We ran r2SCAN-D4//ωB97X-D3(BJ) on the F⁻ + SiOBr⁺ ion-pair channel of gas-phase SiOFBr under electron impact (remark: not checked against measurements) and found that its thermochemical threshold energy at 0 K is 11.81 eV.